copper (Cu) in Fm-3m, pair of substitutional germanium (replacing copper) and interstitial oxygen atoms, supercell: 108 sites, separation: 1.87 Å, shared host neighbors: none, Cu neighbors of O: 5; r²SCAN; minimum O-Cu distance: 2.01 Å